SrIrZnSn (11-20) (space group #160), thickness t = 8.8 Å | optB86b-vdW | electron work function: 3.9 eV
MgAg8Sn2 (space group C2/m), (110) surface, 7.9 Å film | HSEsol | D(E) averaged from about 0.2 eV below to about 0.2 eV above EF: 0.352 states/eV per atom
Cu2Sn3, (0001) film, about 13 Å thick | DFT (PBEsol) | electron work function: 4.2 eV
AlSI (space group #31) | r2SCAN+D3(BJ) (remark: doubtful) | νH: 0.216
Ca2Pd3Si (space group #166) | r2SCAN+SOC | D(E) averaged from about 0.4 eV below to about 0.4 eV above EF: 0.344 states/eV per atom
Na2Nb2Se3S (11-20) (space group #156), thickness t = 8.7 Å | DFT (PBEsol) | ionisation energy: 4.4 eV
Mo2RuNiSi2 (space group R3m) | hybrid DFT (HSE06) | D(E) averaged from about 0.4 eV below to about 0.4 eV above EF: 0.351 states/eV per atom | spin polarization near the Fermi level: 79.86 % | largest single-site spin moment (m_max): 1.216 μB
titanium monosilicide (space group #63) | DFT (LDA) | volume: 14 Å^3/atom
TaRuPd2 (space group #123), Zr_Ta, substitution level 1/8 | vdW-DF3-opt1 (remark: doubtful: it includes the strain energy of another functional's geometry) | substitutional energy: -0.8 eV
Mg2SnZnO4 (space group #6) | DFT (r2SCAN) | lattice parameter a: 5.464 angstrom | length of lattice vector b: 3.332 angstrom | length of lattice vector c: 5.922 angstrom | cell angle beta (conventional cell): 93.87 deg
Cs2NbOCl5 (space group I4mm), Br substituting for Cl (site 1 of 2), 1 in 20 | hybrid DFT (HSE06) | computed largest gap near EF: 3.120 eV | computed HOMO-LUMO gap: 3.120 eV
Ga6AlAs7 (space group #44), neutral Ga_As (site 3 of 4), 28-atom simulation cell, with respect to the elemental phases | DFT (r2SCAN) | E_form: 2.3 eV
Ti2Si3C5 (space group Imm2), neutral C vacancy (next to 1 Si and 3 Ti), 50-atom cell, from the pure elements | hybrid DFT (HSE06) (remark: doubtful: it includes the strain energy of another functional's geometry) | E_form: 2.2 eV
Zr2O (space group #58) | SCAN+rVV10 | computed band-gap energy: 0.0 eV
Ru2Ni3AlSi4 (space group Cmmm) | PBEsol+DMFT | maximum long-time d-shell magnetic moment in the paramagnetic phase: 0.033 μB | highest instantaneous on-site magnetic moment of the d electrons: 1.397 μB | mass enhancement m*/m: 1.101
Zr4NiGa (100) (space group #97), thickness t = 6.7 Å | r2SCAN+rVV10 | surface energy σ: 2.2 J m⁻²
Sr2Pt4Al3Si (space group #21), Pb_Al (4-fold site), substitution level 1/9 | DFT (PBEsol) | lattice parameter a: 6.222 angstrom | length of lattice vector b: 6.326 angstrom | length of lattice vector c: 9.881 angstrom | average distance from the dopant site to its 4 nearest neighbors: 2.683 angstrom | volume change per atom: 2.178 %
ScPd5Ag2, thin film exposing the (100) face, thickness ≈ 8 Å, indexed as {110} in the underlying tetragonal cell | DFT (PBEsol) | electron work function: 4.6 eV
ordered Sr0.75Ca0.25S (space group #123) | hybrid DFT (HSE06) | heat of formation: -2.3 eV atom⁻¹
Sc3Se (space group Cmcm) | AM05 | D(E) averaged from about 0.4 eV below to about 0.4 eV above EF: 1.079 states/eV per atom
Pd6Cu2Ge (100) (space group #12), thickness t = 8.0 Å | optB86b-vdW (remark: doubtful: it includes the strain energy of another functional's geometry) | surface energy σ: 1.8 J m⁻²
Zr5C4O (space group C2/m), Si substituting for C (site 1 of 2), 1 in 12 | optB88-vdW | D(E) averaged from about 0.4 eV below to about 0.4 eV above EF: 0.296 states/eV per atom
InNbO4 (space group P2/c), Ga substituting for Nb, 1 in 4 | MACE-MPA-0+D3(BJ) (machine-learned potential) | substitutional energy: 6.6 eV
tetragonal Pt3Al (space group #127), Mn_Al, substitution level 1/8 | r2SCAN+rVV10 | D(E) averaged from about 0.4 eV below to about 0.4 eV above EF: 0.557 states/eV per atom | spin polarization near the Fermi level: 3.71 % | total magnetization of the cell: 5.018 μB | largest single-site spin moment (m_max): 4.167 μB
NbAu2 (space group #191), In_Nb, substitution level 1/9 | r2SCAN+SOC (remark: doubtful) | substitutional energy: 1.1 eV
MgGa2SnN4 (space group #121), vanadium substitutional on Sn, substitution level 1/4 | TM (remark: doubtful: it includes the strain energy of another functional's geometry) | substitutional energy: -1.4 eV
MgCd2SSe2 (space group Cmc21), (100) surface, 6.3 Å film | DFT (PBEsol) | electron affinity (EA): 3.9 eV
SrRhO6At (space group P312) | PBE0 (remark: doubtful) | computed largest gap near EF: 2.222 eV
Ca2LaYAg2Te6 (space group #12) | hybrid DFT (HSE06) | computed band-gap energy: 1.5 eV
TaNbW2Se8 (space group P3m1) | hybrid DFT (HSE06) | D(E) averaged from about 0.4 eV below to about 0.4 eV above EF: 0.308 states/eV per atom
RhAuSn2 (space group #164), Ru_Rh, substitution level 1/9 | PET-OMat-S (machine-learned potential) | substitutional energy: 0.9 eV
Ca2WO5 (001) (space group #5), thickness t = 21.5 Å | hybrid DFT (HSE06) | mean NN distance: 1.951 angstrom | extent of the slab's atomic coordinates along the surface normal: 19.40 angstrom | shortest nearest-neighbor distance: 1.776 angstrom